With r2SCAN + spin-orbit coupling, we obtain for C₂H₈INS [P2₁/c] a magnitude of the valence-band spin splitting of 0.00 meV, a VB spin-splitting coefficient α of 0.00 eV Å, a conduction-band spin splitting Δ_c of 0.00 meV and a CB spin-splitting coefficient α of 0.00 eV Å.

With r2SCAN + spin-orbit coupling, we obtain for HfSnSe₃ [Pnma] a magnitude of the valence-band spin splitting of 0.00 meV, a VB spin-splitting coefficient α of 0.00 eV Å, a conduction-band spin splitting Δ_c of 0.00 meV and a CB spin-splitting coefficient α of 0.00 eV Å.

Calculations on LiBr7 [P-1] with r2SCAN + spin-orbit coupling yield a magnitude of the valence-band spin splitting of 0.00 meV, a VB spin-splitting coefficient α of 0.00 eV Å, a conduction-band spin splitting Δ_c of 0.00 meV and a CB spin-splitting coefficient α of 0.00 eV Å.

With r2SCAN + spin-orbit coupling, we obtain for C₅H₆BrClN₄ [C2/c] a magnitude of the valence-band spin splitting of 0.00 meV, a VB spin-splitting coefficient α of 0.00 eV Å, a conduction-band spin splitting Δ_c of 0.00 meV and a CB spin-splitting coefficient α of 0.00 eV Å.

With r2SCAN + spin-orbit coupling, we obtain for In₂S₃ [Imm2] a magnitude of the valence-band spin splitting of 0.00 meV and a conduction-band spin splitting Δ_c of 0.00 meV.

Calculations on MgCd₃(CO₃)₄ [R3̄] with r2SCAN + spin-orbit coupling yield a magnitude of the valence-band spin splitting of 0.00 meV, a VB spin-splitting coefficient α of 0.00 eV Å, a conduction-band spin splitting Δ_c of 0.00 meV and a CB spin-splitting coefficient α of 0.00 eV Å.

With r2SCAN + spin-orbit coupling, we obtain for Na2PdH2F8 [C2/m] a magnitude of the valence-band spin splitting of 0.00 meV, a VB spin-splitting coefficient α of 0.00 eV Å, a conduction-band spin splitting Δ_c of 0.00 meV and a CB spin-splitting coefficient α of 0.00 eV Å.

Calculations on Li₄(OH)₃I [P2₁/m] with r2SCAN + spin-orbit coupling yield a magnitude of the valence-band spin splitting of 0.00 meV, a VB spin-splitting coefficient α of 0.00 eV Å, a conduction-band spin splitting Δ_c of 0.00 meV and a CB spin-splitting coefficient α of 0.00 eV Å.

With r2SCAN + spin-orbit coupling, we obtain for Ba3Sb4O [P21/c] a magnitude of the valence-band spin splitting of 0.00 meV, a VB spin-splitting coefficient α of 0.00 eV Å, a conduction-band spin splitting Δ_c of 0.00 meV and a CB spin-splitting coefficient α of 0.00 eV Å.

Calculations on Rb₂K₂OAt₂ [I4/mmm] with r2SCAN + spin-orbit coupling yield a magnitude of the valence-band spin splitting of 0.00 meV, a VB spin-splitting coefficient α of 0.00 eV Å, a conduction-band spin splitting Δ_c of 0.00 meV and a CB spin-splitting coefficient α of 0.00 eV Å.

Calculations on Rb₂LiRhH₆ [P3̄m1] with r2SCAN + spin-orbit coupling yield a magnitude of the valence-band spin splitting of 0.00 meV, a VB spin-splitting coefficient α of 0.00 eV Å, a conduction-band spin splitting Δ_c of 0.00 meV and a CB spin-splitting coefficient α of 0.00 eV Å.

With r2SCAN + spin-orbit coupling, we obtain for Y3ScS6 [Pnnm] a magnitude of the valence-band spin splitting of 0.00 meV, a VB spin-splitting coefficient α of 0.00 eV Å, a conduction-band spin splitting Δ_c of 0.00 meV and a CB spin-splitting coefficient α of 0.00 eV Å.